With r2SCAN+rVV10 on rescaled rev-vdW-DF2 geometries, we obtain for F occupying an interstitial site under the Ni-terminated (100) surface of delta-Ni₂Si (b < a < c, F adlayer at 5.7 nm⁻² (3/cell), most weakly held adatom, most stable subsurface site (≤ 2.15 Å), coadsorbed atoms left on the surface) (remark: the same calculation in rev-vdW-DF2 missed its lab check on pure metals) a ΔE vs. F(ads) of 3.06 eV.

With rev-vdW-DF2, we obtain for fluorine interstitial in the subsurface region of Mo₃Si(110) (Si-terminated) (4.4 F/nm² adlayer (3 per cell), weakest-bound atom placed in its most stable position 2.15 to 4.3 Å beneath the surface, all others adsorbed) (remark: this method missed its lab check on pure metals) a ΔE vs. F(ads) of 5.22 eV.

Calculations on subsurface interstitial F under the Al/Ru-terminated RuAl(110) surface (the most weakly bound atom of an adsorbed layer of 5.3 F atoms/nm² (4 per cell), with the others left on the surface, most stable site up to 2.15 Å deep) with r2SCAN+rVV10 on rescaled rev-vdW-DF2 geometries (remark: the same calculation in rev-vdW-DF2 missed its lab check on pure metals; the slab may have a lower magnetic state) yield a ΔE vs. F(ads) of 4.37 eV.

With r2SCAN+rVV10 on rescaled rev-vdW-DF2 geometries, we obtain for F in a subsurface interstice of the Mo/Si-terminated tetragonal MoSi₂(110) slab (5.6 F/nm² adlayer (3 per cell), weakest-bound atom placed in its most stable position 2.15 to 4.3 Å beneath the surface, all others adsorbed) (remark: the same calculation in rev-vdW-DF2 missed its lab check on pure metals; run without spin, though it may be magnetic; metastable, as a structure with a displaced host atom lies over 1 eV lower) a ΔE vs. F(ads) of 5.20 eV.

Calculations on fluorine interstitial in the subsurface region of NiAl(100) (Al-terminated) (4.5 F/nm² adlayer (3 per cell), weakest-bound atom placed in its most stable position 2.15 to 4.3 Å beneath the surface, all others adsorbed) with rev-vdW-DF2 (remark: this method missed its lab check on pure metals; reference state: metastable, as a structure with another adatom moved lies lower) yield a ΔE vs. F(ads) of 4.58 eV.

Calculations on subsurface interstitial F under the Si/Ti-terminated Ti5Si3(0001) surface (2.1 F atoms/nm², most stable site up to 2.15 Å deep) with BEEF-vdW on rescaled rev-vdW-DF2 geometries (remark: the same calculation in rev-vdW-DF2 missed its lab check on pure metals; not fully relaxed; reference state: not fully relaxed) yield a ΔE vs. F(ads) of 1.53 eV.